Al$_{2}$O$_{3}$ (R-3c, No. 167), interstitial C (C$_{i}$) diffusion, corundum, charge state +4 / HSE (remark: r2SCAN's barrier changed by +0.65 eV from the smaller supercell to the larger, so it may not be converged in the cell's size) / 3D migration energy barrier E$_{m}$: 4.09 eV
mullite-type Bi$_{2}$Al$_{4}$O$_{9}$, Bi vacancy (V$_{Bi}$) / r2SCAN with HSE06 band edges / zero-phonon transition energy for electron capture by the q = -2 defect: 1.94 eV / reorganization energy for electron capture by the q = -2 defect: 1.43 eV / average phonon energy for electron capture in charge state -2: 68 meV / lower limit on the Huang–Rhys factor for electron capture by a center of charge -2: 21.0 / classical CC-diagram barrier to nonradiative electron trapping by a defect of charge -2: 0.05 eV
delta-NiIn (Pm-3m), (111) surface, ending in half a plane of Ni over In / r²SCAN / surface energy σ: 1.20 J/m2
NbBi (Pmma) / r2SCAN+rVV10 / E$_{f}$: 0.03 eV atom⁻¹
2H-MoSeS (P63mc), Re on Mo's site, in the growth that favours it most / r2SCAN+rVV10 with HSE06 band edges / formation energy at the VBM for charge state +1: 0.04 eV / formation energy at the VBM for charge state 0: 1.01 eV / formation energy at the VBM for charge state -1: 2.36 eV
Ba$_{2}$Hf$_{3}$O$_{8}$ (C2/m, No. 12), substitutional K on the Ba site (K$_{Ba}$) / r2SCAN with HSE06 band edges / transition level ε(0/−1) measured from the VBM: 1.17 eV / transition level ε(0/−1) measured down from the CBM: 4.53 eV
Cr2AlC MAX phase (P63/mmc), dilute O solute on C's site / r²SCAN / dissolution enthalpy under solute-saturated conditions: 2.92 eV / volume change: 3.4 Å³ per solute atom
MgO, Ni interstitial (Ni$_{i}$) / r2SCAN with HSE06 band edges (remark: further charges may be stable) / zero-phonon line energy E$_{ZPL}$ for capture of a hole by the defect with charge 0: 4.04 eV / Franck–Condon shift for hole capture at charge 0: 1.55 eV / average vibrational quantum for hole capture by a center of charge 0: 64 meV / Huang–Rhys factor (lower bound) for hole capture in the 0 charge state: 24.3 / classical barrier height E$_{b}$ for nonradiative h⁺ capture at q = 0: 1.00 eV / peak photon energy emitted if hole capture by the 0 charge state is radiative: 2.49 eV
cubic InN, substitutional S on the N site (S$_{N}$) / HSE (remark: further charges may be stable) / transition level ε(+1/0) measured from the VBM: 0.47 eV / transition level ε(+1/0) measured down from the CBM: 0.00 eV
Sc6MgIn (P4/mmm), (101) surface, ending in half a plane of ScMg over 2 Sc / r²SCAN / outward relaxation of surface Mg atoms relative to the slab center: -0.16 angstrom / outward relaxation of surface Sc atoms relative to the slab center: -0.19 angstrom
Sc2FeZnC (P4/mmm), (001) surface, ending in FeZn over Sc2C / r²SCAN / work function Φ: 4.16 eV
BaLaCuS$_{3}$ (Pnma, No. 62), (001) surface, Ba-terminated, with S beneath, from the bulk band edges / r²SCAN / EA: 1.50 eV